Calculated properties

According to r²SCAN+D3(BJ), orthorhombic K₂MgZnAu₂Se₄ in C222, No. 21 (remark: doubtful: the cell and its end members may not have kept one structure) has an energy relative to the composition-weighted average of KMgAuSe₂ and KZnAuSe₂ in their P2/c forms of 2.365 meV per atom.